DFT results

Task: estimate the LAK result for a neutral vacant Co site (VCo) in CoPtSi [F-43m] (periodic cell with 24 atoms).
Answer: density of states within about 0.4 eV of the Fermi energy 0.501 states/eV per atom

Task: estimate the DFT (r2SCAN) result for Sc8AlInBi2N4 [Imm2].
Answer: formation energy from the elements -1.3 eV/atom

Task: estimate the DFT-PBEsol result for VSnO2 [R-3m].
Answer: formation energy from the elements -1.7 eV/atom

Task: estimate the SOGGA result for a neutral Sc vacancy (site 2 of 2) in La3ScO6 [R-3] (40-atom cell, from the pure elements) (remark: doubtful: it includes the strain energy of another functional's geometry).
Answer: E_form 12.8 eV

Q: What does r²SCAN+D3(BJ)-ATM give for VTlF2 [R-3m]?
A: The net spin moment is 0.7 μB per atom.

Q: What does DFT (r2SCAN) give for Mn8Si [I4/mmm]?
A: The calculated energy gap is 0.0 eV.

Q: What does DFT (LDA) give for TaNiGa(110) surface [I4mm] (12.1 Å slab)?
A: The density of states within about 0.2 eV of the Fermi energy is 0.629 states/eV per atom.

Q: What does AM05 give for the (11-20) surface of La2FeCoO6 [R-3] (8.2 Å film) (remark: doubtful: it includes the strain energy of another functional's geometry)?
A: The surface energy γ is 1.2 J/m^2.

As measured, undoped ZrSiO4 (phase not stated) has a band gap of 6.5 eV (approximate).
Task: estimate the sX-LDA result for La substituting for Zr (LaZr) in scheelite-type ZrSiO4 (1 out of 4).
Answer: calculated widest gap in the density of states around EF 4.402 eV, calculated HOMO-LUMO gap 0.672 eV, net μ_spin per cell 1 Bohr magnetons and largest atomic spin magnetic moment 0.433 Bohr magnetons

Q: What does DFT-PBEsol give for Sb substituting for Si (SbSi) in Mn2CoSi [Pmmm] (1 out of 8)?
A: The ΔE_sub is 2.4 eV.

Q: What does DFT-PBEsol give for a neutral vacant Ag site (VAg) in Ag6TeO6 [R-3] (periodic cell with 26 atoms) (remark: doubtful)?
A: The net μ_spin per cell is 0.273 Bohr magnetons and the largest atomic spin magnetic moment is 0.021 Bohr magnetons.

Q: What does hybrid DFT (HSE06) give for a neutral vacant Ba site (VBa) in BaSrZn2 [P4/mmm] (vs. pure elements, 32 atoms/cell) (remark: doubtful: it includes the strain energy of another functional's geometry)?
A: The E_form is 1.9 eV.

Q: What does hybrid DFT (HSE06) give for Pd6SnTe2 [P-62m] (remark: doubtful: it includes the strain energy of another functional's geometry)?
A: The formation energy from the elements is -0.5 eV/atom.

Task: estimate the hybrid DFT (HSE06) result for the (10-10) surface of NiCu2Zn3 [P-3m1] (7.1 Å film).
Answer: density of states within about 0.2 eV of the Fermi energy 0.287 states/eV per atom

Task: estimate the r²SCAN+SOC result for In substituting for Mg (InMg) in MgYAu2 [Fm-3m] (1 out of 8).
Answer: ΔE_sub 0.1 eV

Q: What does DD-r²SCANH give for S substituting for Cl (SCl) in Cs2SeF2Cl4 [I4/mmm] (1 out of 16)?
A: The calculated HOMO-LUMO gap is 3.531 eV, the net μ_spin per cell is 1 Bohr magnetons and the largest atomic spin magnetic moment is 0.551 Bohr magnetons.

Q: What does r²SCAN+D3(BJ)-ATM give for PdIn [P2_13] (remark: doubtful)?
A: The density of states within about 0.2 eV of the Fermi energy is 0.270 states/eV per atom.

Task: estimate the DFT-PBEsol result for CoCu2Al3(11-20) surface [P3m1] (6.8 Å slab).
Answer: surface energy γ 1.6 J/m^2

Q: What does DFT (r2SCAN) give for a neutral vacant Ti site (VTi) (next to 12 Fe and 4 Ti) in Ti3Fe8Pt [P3m1] (periodic cell with 36 atoms) (remark: doubtful)?
A: The average outward movement of the atoms coordinating the defect site is -0.021 Å and the largest displacement magnitude among host-lattice atoms is 0.116 Å.

Experiment gives GeSb4Te7 (amorphous) an optical gap of 0.5 eV (film, optical transmission).
Q: What does mBEEF give for Cd substituting for Sb (CdSb) (site 1 of 2) in trigonal GeSb4Te7 (1 out of 16)?
A: The calculated widest gap in the density of states around EF is 0.411 eV and the calculated HOMO-LUMO gap is 0.000 eV.

Task: estimate the SOGGA result for RbSc5Te2Se6 [Cm] (remark: doubtful: it includes the strain energy of another functional's geometry).
Answer: formation energy from the elements -1.5 eV/atom

Q: What does DFT-PBEsol give for a neutral vacant Ca site (VCa) (site 3 of 3) in SrCa5Zn6 [C2/m] (periodic cell with 36 atoms)?
A: The density of states within about 0.4 eV of the Fermi energy is 0.735 states/eV per atom.

Task: estimate the r²SCAN-L result for MgNi6As4 [P-6m2] (remark: doubtful: it includes the strain energy of another functional's geometry).
Answer: formation energy from the elements -0.3 eV/atom

Task: estimate the DFT-PBEsol result for C substituting for B (CB) in BaScB2O6 [R-3] (1 out of 8).
Answer: ΔE_sub 0.4 eV